Relaxed structures from a DFT study of these cases, among others:
- a bilayer of α-In2Se3-type Al2Te3 (fourfold side down) on α-In2Se3-type Al2Te3 (fourfold side up) in AcBbA BaAcB stacking; sites lettered from the bottom, anions in capitals
- a bilayer of α-In2Se3-type Al2Te3 (fourfold side down) on α-In2Se3-type Al2Te3 (fourfold side up) in AcBbA CbBaC stacking; sites lettered from the bottom, anions in capitals
- a bilayer of α-In2Se3-type Al2Te3 (fourfold side down) on α-In2Se3-type Al2Te3 (fourfold side up) midway between AcBbA BaAcB and AcBbA CbBaC stacking; sites lettered from the bottom, anions in capitals
- a bilayer of α-In2Se3-type Al2Te3 (fourfold side down) on α-In2Se3-type Al2Te3 (fourfold side up) in AcBbA AcCbA stacking; sites lettered from the bottom, anions in capitals
- a bilayer of α-In2Se3-type Al2Te3 (fourfold side down) on α-In2Se3-type Al2Te3 (fourfold side up) sliding from AcBbA BaAcB to AcBbA CbBaC stacking; sites lettered from the bottom, anions in capitals
- a bilayer of α-In2Se3-type Al2Te3 (fourfold side down) on α-In2Se3-type Al2Te3 (fourfold side up) with its upper layer shifted 1/6 of the cell's long diagonal from AcBbA AcCbA stacking; sites lettered from the bottom, anions in capitals
- a bilayer of α-In2Se3-type Al2Te3 (fourfold side down) on α-In2Se3-type Al2Te3 (fourfold side up) with its upper layer shifted 5/12 of the cell's long diagonal from AcBbA AcCbA stacking; sites lettered from the bottom, anions in capitals
- a bilayer of α-In2Se3-type Al2Te3 (fourfold side down) on α-In2Se3-type Al2Te3 (fourfold side up) with its upper layer shifted 7/12 of the cell's long diagonal from AcBbA AcCbA stacking; sites lettered from the bottom, anions in capitals

They can include metastable forms, forms that only their symmetry keeps from distorting, and reference structures, such as a clean host or a free molecule. Many lattices were held, and may come from another functional.

A free-standing sheet (4 Al and 6 Te atoms), relaxed in r2SCAN+rVV10:
10
Lattice="3.5375 -2.0424 0 3.5375 2.0424 0 0 0 31" pbc="T T F"
Te 0 0 6.457
Al 4.717 0 7.825
Te 2.358 0 9.522
Al 2.358 0 12.063
Te 0 0 13.31
Te 0 0 17.69
Al 4.717 0 18.937
Te 4.717 0 21.478
Al 2.358 0 23.175
Te 0 0 24.543

A free-standing sheet (4 Al and 6 Te atoms), relaxed in r2SCAN+rVV10 with the layers' lateral shift held:
10
Lattice="3.5375 -2.0424 0 3.5375 2.0424 0 0 0 31" pbc="T T F"
Te 0.091 0 6.684
Al 4.815 0 8.051
Te 2.393 0 9.751
Al 2.25 0 12.288
Te 6.959 0 13.534
Te 1.295 0 17.466
Al 6.005 0 18.712
Te 5.862 0 21.249
Al 3.439 0 22.949
Te 1.088 0 24.316

A free-standing sheet (4 Al and 6 Te atoms), relaxed in r2SCAN+rVV10:
10
Lattice="3.5375 -2.0424 0 3.5375 2.0424 0 0 0 31" pbc="T T F"
Te 0 0 6.841
Al 4.717 0 8.209
Te 2.358 0 9.905
Al 2.358 0 12.445
Te 0 0 13.691
Te 2.358 0 17.309
Al 0 0 18.555
Te 0 0 21.095
Al 4.717 0 22.791
Te 2.358 0 24.159

A free-standing sheet (4 Al and 6 Te atoms), relaxed in r2SCAN+rVV10 with the layers' lateral shift held:
10
Lattice="3.5375 -2.0424 0 3.5375 2.0424 0 0 0 31" pbc="T T F"
Te 7.045 0 6.8
Al 4.684 0 8.167
Te 2.347 0 9.864
Al 2.394 0 12.404
Te 0.038 0 13.651
Te 2.91 0 17.349
Al 0.553 0 18.596
Te 0.601 0 21.136
Al 5.339 0 22.833
Te 2.978 0 24.2

A free-standing sheet (4 Al and 6 Te atoms), relaxed in r2SCAN+rVV10 with the layers' lateral shift held:
10
Lattice="3.5375 -2.0424 0 3.5375 2.0424 0 0 0 31" pbc="T T F"
Te 7.071 0 6.772
Al 4.713 0 8.14
Te 2.356 0 9.836
Al 2.364 0 12.377
Te 0.004 0 13.624
Te 3.533 0 17.376
Al 1.173 0 18.623
Te 1.182 0 21.164
Al 5.9 0 22.86
Te 3.541 0 24.228

A free-standing sheet (4 Al and 6 Te atoms), relaxed in r2SCAN+rVV10 with the layers' lateral shift held:
10
Lattice="3.5375 -2.0424 0 3.5375 2.0424 0 0 0 31" pbc="T T F"
Te 0.034 0 6.832
Al 4.753 0 8.199
Te 2.37 0 9.896
Al 2.319 0 12.436
Te 7.032 0 13.682
Te 4.17 0 17.318
Al 1.808 0 18.564
Te 1.757 0 21.104
Al 6.449 0 22.801
Te 4.093 0 24.168

A free-standing sheet (4 Al and 6 Te atoms), relaxed in r2SCAN+rVV10:
10
Lattice="3.5375 -2.0424 0 3.5375 2.0424 0 0 0 31" pbc="T T F"
Te 0 0 6.853
Al 4.717 0 8.221
Te 2.358 0 9.917
Al 2.358 0 12.458
Te 0 0 13.704
Te 4.717 0 17.296
Al 2.358 0 18.542
Te 2.358 0 21.083
Al 0 0 22.779
Te 4.717 0 24.147

A free-standing sheet (4 Al and 6 Te atoms), relaxed in r2SCAN+rVV10 with the layers' lateral shift held:
10
Lattice="3.5375 -2.0424 0 3.5375 2.0424 0 0 0 31" pbc="T T F"
Te 6.999 0 6.678
Al 4.637 0 8.046
Te 2.333 0 9.745
Al 2.445 0 12.283
Te 0.094 0 13.529
Te 5.802 0 17.471
Al 3.451 0 18.717
Te 3.563 0 21.255
Al 1.258 0 22.954
Te 5.971 0 24.322

A free-standing sheet (4 Al and 6 Te atoms), relaxed in rev-vdW-DF2:
10
Lattice="3.5458 -2.0472 0 3.5458 2.0472 0 0 0 32" pbc="T T F"
Te 0 0 6.972
Al 4.728 0 8.357
Te 2.364 0 10.051
Al 2.364 0 12.613
Te 0 0 13.884
Te 0 0 18.116
Al 4.728 0 19.387
Te 4.728 0 21.949
Al 2.364 0 23.643
Te 0 0 25.028

A free-standing sheet (4 Al and 6 Te atoms), relaxed in rev-vdW-DF2 with the layers' lateral shift held:
10
Lattice="3.5458 -2.0472 0 3.5458 2.0472 0 0 0 32" pbc="T T F"
Te 0.123 0 7.195
Al 4.861 0 8.58
Te 2.418 0 10.28
Al 2.213 0 12.834
Te 6.933 0 14.105
Te 1.341 0 17.895
Al 6.061 0 19.166
Te 5.855 0 21.72
Al 3.413 0 23.42
Te 1.059 0 24.805

A free-standing sheet (4 Al and 6 Te atoms), relaxed in rev-vdW-DF2:
10
Lattice="3.5458 -2.0472 0 3.5458 2.0472 0 0 0 32" pbc="T T F"
Te 0 0 7.325
Al 4.728 0 8.711
Te 2.364 0 10.405
Al 2.364 0 12.967
Te 0 0 14.239
Te 2.364 0 17.761
Al 0 0 19.033
Te 0 0 21.595
Al 4.728 0 23.289
Te 2.364 0 24.675

A free-standing sheet (4 Al and 6 Te atoms), relaxed in rev-vdW-DF2 with the layers' lateral shift held:
10
Lattice="3.5458 -2.0472 0 3.5458 2.0472 0 0 0 32" pbc="T T F"
Te 7.055 0 7.3
Al 4.689 0 8.686
Te 2.349 0 10.38
Al 2.409 0 12.942
Te 0.046 0 14.213
Te 2.908 0 17.787
Al 0.546 0 19.058
Te 0.606 0 21.62
Al 5.358 0 23.314
Te 2.992 0 24.7

A free-standing sheet (4 Al and 6 Te atoms), relaxed in rev-vdW-DF2 with the layers' lateral shift held:
10
Lattice="3.5458 -2.0472 0 3.5458 2.0472 0 0 0 32" pbc="T T F"
Te 7.09 0 7.275
Al 4.726 0 8.661
Te 2.362 0 10.355
Al 2.368 0 12.917
Te 0.001 0 14.189
Te 3.545 0 17.811
Al 1.178 0 19.083
Te 1.184 0 21.645
Al 5.911 0 23.339
Te 3.547 0 24.725

A free-standing sheet (4 Al and 6 Te atoms), relaxed in rev-vdW-DF2 with the layers' lateral shift held:
10
Lattice="3.5458 -2.0472 0 3.5458 2.0472 0 0 0 32" pbc="T T F"
Te 0.047 0 7.328
Al 4.778 0 8.713
Te 2.383 0 10.408
Al 2.308 0 12.969
Te 7.031 0 14.24
Te 4.198 0 17.76
Al 1.829 0 19.031
Te 1.754 0 21.592
Al 6.45 0 23.287
Te 4.09 0 24.672

A free-standing sheet (4 Al and 6 Te atoms), relaxed in rev-vdW-DF2:
10
Lattice="3.5458 -2.0472 0 3.5458 2.0472 0 0 0 32" pbc="T T F"
Te 0 0 7.365
Al 4.728 0 8.751
Te 2.364 0 10.444
Al 2.364 0 13.007
Te 0 0 14.278
Te 4.728 0 17.722
Al 2.364 0 18.993
Te 2.364 0 21.556
Al 0 0 23.249
Te 4.728 0 24.635

A free-standing sheet (4 Al and 6 Te atoms), relaxed in rev-vdW-DF2 with the layers' lateral shift held:
10
Lattice="3.5458 -2.0472 0 3.5458 2.0472 0 0 0 32" pbc="T T F"
Te 6.997 0 7.179
Al 4.628 0 8.564
Te 2.327 0 10.261
Al 2.476 0 12.82
Te 0.12 0 14.09
Te 5.79 0 17.91
Al 3.434 0 19.18
Te 3.583 0 21.739
Al 1.282 0 23.436
Te 6.004 0 24.821

A free-standing sheet (4 Al and 6 Te atoms), relaxed in optB86b-vdW:
10
Lattice="3.5416 -2.0448 0 3.5416 2.0448 0 0 0 32" pbc="T T F"
Te 0 0 6.975
Al 4.722 0 8.362
Te 2.361 0 10.053
Al 2.361 0 12.615
Te 0 0 13.887
Te 0 0 18.113
Al 4.722 0 19.385
Te 4.722 0 21.947
Al 2.361 0 23.638
Te 0 0 25.025

A free-standing sheet (4 Al and 6 Te atoms), relaxed in optB86b-vdW with the layers' lateral shift held:
10
Lattice="3.5416 -2.0448 0 3.5416 2.0448 0 0 0 32" pbc="T T F"
Te 0.122 0 7.196
Al 4.854 0 8.582
Te 2.417 0 10.279
Al 2.21 0 12.833
Te 6.925 0 14.105
Te 1.339 0 17.895
Al 6.054 0 19.167
Te 5.847 0 21.721
Al 3.41 0 23.418
Te 1.059 0 24.804

A free-standing sheet (4 Al and 6 Te atoms), relaxed in optB86b-vdW:
10
Lattice="3.5416 -2.0448 0 3.5416 2.0448 0 0 0 32" pbc="T T F"
Te 0 0 7.328
Al 4.722 0 8.715
Te 2.361 0 10.406
Al 2.361 0 12.968
Te 0 0 14.241
Te 2.361 0 17.759
Al 0 0 19.032
Te 0 0 21.594
Al 4.722 0 23.285
Te 2.361 0 24.672

A free-standing sheet (4 Al and 6 Te atoms), relaxed in optB86b-vdW with the layers' lateral shift held:
10
Lattice="3.5416 -2.0448 0 3.5416 2.0448 0 0 0 32" pbc="T T F"
Te 7.047 0 7.302
Al 4.684 0 8.689
Te 2.346 0 10.381
Al 2.406 0 12.942
Te 0.046 0 14.215
Te 2.905 0 17.785
Al 0.546 0 19.058
Te 0.606 0 21.619
Al 5.351 0 23.311
Te 2.988 0 24.698

A free-standing sheet (4 Al and 6 Te atoms), relaxed in optB86b-vdW with the layers' lateral shift held:
10
Lattice="3.5416 -2.0448 0 3.5416 2.0448 0 0 0 32" pbc="T T F"
Te 7.082 0 7.277
Al 4.721 0 8.663
Te 2.359 0 10.355
Al 2.365 0 12.917
Te 0.001 0 14.189
Te 3.54 0 17.811
Al 1.177 0 19.083
Te 1.183 0 21.645
Al 5.904 0 23.337
Te 3.543 0 24.723

A free-standing sheet (4 Al and 6 Te atoms), relaxed in optB86b-vdW with the layers' lateral shift held:
10
Lattice="3.5416 -2.0448 0 3.5416 2.0448 0 0 0 32" pbc="T T F"
Te 0.046 0 7.328
Al 4.771 0 8.714
Te 2.38 0 10.407
Al 2.306 0 12.967
Te 7.024 0 14.239
Te 4.191 0 17.761
Al 1.826 0 19.033
Te 1.752 0 21.593
Al 6.444 0 23.286
Te 4.086 0 24.672

A free-standing sheet (4 Al and 6 Te atoms), relaxed in optB86b-vdW:
10
Lattice="3.5416 -2.0448 0 3.5416 2.0448 0 0 0 32" pbc="T T F"
Te 0 0 7.364
Al 4.722 0 8.751
Te 2.361 0 10.442
Al 2.361 0 13.004
Te 0 0 14.276
Te 4.722 0 17.724
Al 2.361 0 18.996
Te 2.361 0 21.558
Al 0 0 23.249
Te 4.722 0 24.636

A free-standing sheet (4 Al and 6 Te atoms), relaxed in optB86b-vdW with the layers' lateral shift held:
10
Lattice="3.5416 -2.0448 0 3.5416 2.0448 0 0 0 32" pbc="T T F"
Te 6.99 0 7.18
Al 4.624 0 8.566
Te 2.323 0 10.261
Al 2.472 0 12.819
Te 0.119 0 14.091
Te 5.784 0 17.909
Al 3.431 0 19.181
Te 3.58 0 21.739
Al 1.279 0 23.434
Te 5.996 0 24.82

A free-standing sheet (4 Al and 6 Te atoms), relaxed in LDA:
10
Lattice="3.4945 -2.0176 0 3.4945 2.0176 0 0 0 31" pbc="T T F"
Te 0 0 6.568
Al 4.659 0 7.941
Te 2.33 0 9.602
Al 2.33 0 12.138
Te 0 0 13.399
Te 0 0 17.601
Al 4.659 0 18.862
Te 4.659 0 21.398
Al 2.33 0 23.059
Te 0 0 24.432

A free-standing sheet (4 Al and 6 Te atoms), relaxed in LDA with the layers' lateral shift held:
10
Lattice="3.4945 -2.0176 0 3.4945 2.0176 0 0 0 31" pbc="T T F"
Te 0.085 0 6.785
Al 4.75 0 8.157
Te 2.372 0 9.821
Al 2.224 0 12.354
Te 6.878 0 13.615
Te 1.276 0 17.385
Al 5.93 0 18.646
Te 5.782 0 21.179
Al 3.404 0 22.843
Te 1.08 0 24.215

A free-standing sheet (4 Al and 6 Te atoms), relaxed in LDA:
10
Lattice="3.4945 -2.0176 0 3.4945 2.0176 0 0 0 31" pbc="T T F"
Te 0 0 6.965
Al 4.659 0 8.337
Te 2.33 0 9.998
Al 2.33 0 12.535
Te 0 0 13.798
Te 2.33 0 17.202
Al 0 0 18.465
Te 0 0 21.002
Al 4.659 0 22.663
Te 2.33 0 24.035

A free-standing sheet (4 Al and 6 Te atoms), relaxed in LDA with the layers' lateral shift held:
10
Lattice="3.4945 -2.0176 0 3.4945 2.0176 0 0 0 31" pbc="T T F"
Te 6.956 0 6.933
Al 4.624 0 8.306
Te 2.313 0 9.968
Al 2.372 0 12.504
Te 0.043 0 13.766
Te 2.869 0 17.234
Al 0.541 0 18.496
Te 0.599 0 21.032
Al 5.277 0 22.694
Te 2.945 0 24.067

A free-standing sheet (4 Al and 6 Te atoms), relaxed in LDA with the layers' lateral shift held:
10
Lattice="3.4945 -2.0176 0 3.4945 2.0176 0 0 0 31" pbc="T T F"
Te 6.987 0 6.903
Al 4.657 0 8.275
Te 2.327 0 9.936
Al 2.334 0 12.473
Te 0.003 0 13.736
Te 3.492 0 17.264
Al 1.16 0 18.527
Te 1.167 0 21.064
Al 5.827 0 22.725
Te 3.497 0 24.097

A free-standing sheet (4 Al and 6 Te atoms), relaxed in LDA with the layers' lateral shift held:
10
Lattice="3.4945 -2.0176 0 3.4945 2.0176 0 0 0 31" pbc="T T F"
Te 0.04 0 6.961
Al 4.702 0 8.333
Te 2.349 0 9.995
Al 2.281 0 12.531
Te 6.936 0 13.793
Te 4.13 0 17.207
Al 1.796 0 18.469
Te 1.728 0 21.005
Al 6.364 0 22.667
Te 4.037 0 24.039

A free-standing sheet (4 Al and 6 Te atoms), relaxed in LDA:
10
Lattice="3.4945 -2.0176 0 3.4945 2.0176 0 0 0 31" pbc="T T F"
Te 0 0 7.004
Al 4.659 0 8.377
Te 2.33 0 10.037
Al 2.33 0 12.575
Te 0 0 13.838
Te 4.659 0 17.162
Al 2.33 0 18.425
Te 2.33 0 20.963
Al 0 0 22.623
Te 4.659 0 23.996

A free-standing sheet (4 Al and 6 Te atoms), relaxed in LDA with the layers' lateral shift held:
10
Lattice="3.4945 -2.0176 0 3.4945 2.0176 0 0 0 31" pbc="T T F"
Te 6.924 0 6.77
Al 4.592 0 8.143
Te 2.301 0 9.806
Al 2.407 0 12.34
Te 0.083 0 13.602
Te 5.741 0 17.398
Al 3.417 0 18.66
Te 3.523 0 21.194
Al 1.232 0 22.857
Te 5.889 0 24.23

A free-standing sheet (4 Al and 6 Te atoms), relaxed in r2SCAN+rVV10 with the layers' lateral shift held:
10
Lattice="3.5375 -2.0424 0 3.5375 2.0424 0 0 0 31" pbc="T T F"
Te 3.531 1.978 6.747
Al 4.709 -0.069 8.114
Te 2.354 -0.021 9.813
Al 2.368 0.075 12.351
Te 3.547 -1.963 13.598
Te 3.528 0.431 17.402
Al 1.169 0.436 18.649
Te 1.184 0.532 21.187
Al 5.904 0.579 22.886
Te 3.544 0.575 24.253
